DFT results

Task: estimate the r2SCAN result for CdPb4Te2Se3 [Cm, #8] (remark: doubtful: the cell and its end members may not have kept one structure).
Answer: energy of mixing from Pb4CdTe5 and Pb4CdSe5 in the I4/m structure 15.58 meV/atom

Q: What does MACE-MPA-0 (machine-learned potential) give for Mg3BeN2O [P4/mmm]?
A: The energy of formation is -1.39 eV per atom.

Q: What does PBEsol give for La2AsSe [Pmmn, #59]?
A: The lattice constant a is 4.295 Å, the lattice constant b is 6.056 Å, the lattice constant c is 8.588 Å, the density is 6.418 g/cm³ and the mean distance to the nearest neighbour is 3.004 Å.

Task: estimate the optB86b-vdW result for V6Ge2P [P-62m, #189] (remark: doubtful: it includes the strain energy of another functional's geometry).
Answer: energy of formation -0.49 eV per atom